At the PBEsol on r2SCAN+rVV10 geometries level, an M-phase (P21/c) ZrO2 (001) film with 6 layers of metal ions and vacuum on both sides (2x1 cell, bare film, Lu-doped at 2 Zr sites with 1 O vacancy, cell area 54 Å², dopants in the 2nd cation layer) (remark: the same calculation in r2SCAN+rVV10 missed its lab check; includes a move of the O vacancy to the surface; the doped film is only metastable with the dopants in the middle) shows a segregation energy from the film's middle (negative if favorable) of -0.383 eV per Lu. According to one-shot HSE06 on r2SCAN+rVV10 orbitals and geometries, a free-standing (001) film of 6 cation layers cut from monoclinic (P21/c) HfO2 (2×1 cell, bare, doped with 2 Lu for Hf and 1 O vacancy per 53 Å² cell, dopants in the second cation layer) (remark: the same calculation in r2SCAN+rVV10 missed its lab check; includes a move of the O vacancy to the surface) has a segregation energy from the film's middle (negative if favorable) of -0.483 eV per Lu.